Q: What does r²SCAN+rVV10//rev-vdW-DF2 give for the reaction CH2C(CH2)NC(CH3)NC(CH2)CH2* → CH2C(CH)NC(CH3)NC(CH2)CH2* + H* on Ni-terminated δ-Ni2Si(100) (axes b < a < c) (remark: not checked against measurements)?
A: The reaction energy E_rxn, non-interacting separate adsorbates is 0.54 eV.

Q: What does HSE06 ΔSCF on r²SCAN+rVV10 geometries give for an O atom (bonded to H and C, and to Si of the surface) of intact adsorbed MeOH on p(2×2) asymmetric-dimer reconstruction of clean Si(100) (surface coverage 0.85 nm⁻²)?
A: The O 1s core ionization energy (relative to the vacuum level of the surface with no adsorbate, calibrated using one experimental peak) is 540.04 eV.

Task: estimate the r²SCAN+rVV10 result for a substrate-free alpha-Al2O3 film (R-3c corundum) with (0001) orientation and 8 layers of cations (orientation given for a 4.8 × 4.8 × 13.0 Å bulk cell, each surface carrying 2 adsorbed HF per 20 Å²) (remark: not checked against measurements; sensitive to the arrangement of H).
Answer: CN_eff (cation layer 7 from the higher-E_vac side) 5.8 and CN_eff (cation layer 8 from the higher-E_vac side) 5.0

Task: estimate the harmonic transition-state theory on rev-vdW-DF2 result for the bond-breaking step MoOCl4* → MoCl4* + O* on chlorine-precovered molybdenum (110), 5.3 Cl nm⁻² (periodic surface cell of 1.12 square nanometres) (remark: this method missed its lab check on clean surfaces' barriers; the saddle has no imaginary mode on a rigid slab; the layer rearranges into a higher form than its reference, and a lower one may exist; the barrier may be too low, as DFT didn't follow the whole path).
Answer: log10 of the reactive sticking coefficient at 300 °C, neglecting site blocking by the layer 0.0